Crystal, Symmetry, Theory, Result
Bi2CuF11, No. 2, DFT (r2SCAN), Cu-projected spin moment magnitude from a calculation with spin-orbit coupling 0.95 μ_B; total spin magnetization with SOC 1.01 μB per formula unit
CsCuOsBr6, No. 149, r²SCAN+rVV10, Cu-projected spin moment magnitude from a calculation with spin-orbit coupling 0.31 μ_B; Os-projected spin moment magnitude from a calculation with spin-orbit coupling 0.85 μ_B; total spin magnetization with SOC 1.85 μB per formula unit
LiIrF6, No. 148, DFT (r2SCAN), Ir-projected spin moment magnitude from a calculation with spin-orbit coupling 0.78 μ_B
MnNi15Sn4, P4/mmm, DFT (r2SCAN), Mn-projected spin moment magnitude from a calculation with spin-orbit coupling 3.61 μ_B; total spin magnetization with SOC 7.13 μB per formula unit
BaPdNpO6, No. 163, DFT (r2SCAN), Np-projected spin moment magnitude from a calculation with spin-orbit coupling 0.95 μ_B; total spin magnetization with SOC 0.94 μB per formula unit
Rb2PaPo3, C2/m, r²SCAN+rVV10, Pa-projected spin moment magnitude from a calculation with spin-orbit coupling 1.04 μ_B
AuNpI6, No. 12, r²SCAN+rVV10, Au-projected spin moment magnitude from a calculation with spin-orbit coupling 0.25 μ_B; Np-projected spin moment magnitude from a calculation with spin-orbit coupling 2.98 μ_B; total spin magnetization with SOC 2.03 μB per formula unit
BiAl2Te4, No. 87, r²SCAN+rVV10, Bi-projected spin moment magnitude from a calculation with spin-orbit coupling 0.40 μ_B
Ba2ScWO6, No. 12, r²SCAN+U, W-projected spin moment magnitude from a calculation with spin-orbit coupling 0.38 μ_B
Mn2CuSb3, No. 115, DFT (r2SCAN), Mn-projected spin moment magnitude from a calculation with spin-orbit coupling 3.73 μ_B
Cs3Ac3PuO8, No. 166, r²SCAN+U, Pu-projected spin moment magnitude from a calculation with spin-orbit coupling 3.42 μ_B; total spin magnetization with SOC 3.85 μB per formula unit
WCo7, No. 187, DFT (r2SCAN), W-projected spin moment magnitude from a calculation with spin-orbit coupling 0.47 μ_B; total spin magnetization with SOC 8.98 μB per formula unit
TlCoInF6, No. 12, r²SCAN+U, Co-projected spin moment magnitude from a calculation with spin-orbit coupling 2.61 μ_B
FeV3Sb2(PO4)6, No. 1, r²SCAN+U, Fe-projected spin moment magnitude from a calculation with spin-orbit coupling 3.93 μ_B; V-projected spin moment magnitude from a calculation with spin-orbit coupling 1.53 μ_B; total spin magnetization with SOC 3.00 μB per formula unit
BaSrHfNbO6, No. 216, DFT (r2SCAN), Nb-projected spin moment magnitude from a calculation with spin-orbit coupling 0.15 μ_B
CrTa2Se6, No. 12, r²SCAN+rVV10, Cr-projected spin moment magnitude from a calculation with spin-orbit coupling 2.71 μ_B; total spin magnetization with SOC 2.63 μB per formula unit
Ac2MnSbS6, No. 14, DFT (r2SCAN), Mn-projected spin moment magnitude from a calculation with spin-orbit coupling 4.02 μ_B; total spin magnetization with SOC 4.03 μB per formula unit
Rb2Tl3OsO6, C2/m, DFT (r2SCAN), Os-projected spin moment magnitude from a calculation with spin-orbit coupling 0.42 μ_B; total spin magnetization with SOC 0.93 μB per formula unit
Co4Ta2O9, No. 165, r²SCAN+U, Co-projected spin moment magnitude from a calculation with spin-orbit coupling 2.58 μ_B
Pa2PBr2, No. 12, r²SCAN+rVV10, Pa-projected spin moment magnitude from a calculation with spin-orbit coupling 0.53 μ_B
Sr2NpO2N2, I4/mmm, DFT (r2SCAN), Np-projected spin moment magnitude from a calculation with spin-orbit coupling 1.09 μ_B
MnCu3Au4, No. 51, DFT (r2SCAN), Mn-projected spin moment magnitude from a calculation with spin-orbit coupling 4.16 μ_B; total spin magnetization with SOC 4.45 μB per formula unit
Co2Fe3W(PO4)6, No. 146, r²SCAN+U, Co-projected spin moment magnitude from a calculation with spin-orbit coupling 2.67 μ_B; Fe-projected spin moment magnitude from a calculation with spin-orbit coupling 4.01 μ_B; W-projected spin moment magnitude from a calculation with spin-orbit coupling 0.42 μ_B; total spin magnetization with SOC 4.05 μB per formula unit
Mg2PtNpO8, Cmmm, DFT (r2SCAN), Pt-projected spin moment magnitude from a calculation with spin-orbit coupling 0.39 μ_B; Np-projected spin moment magnitude from a calculation with spin-orbit coupling 0.82 μ_B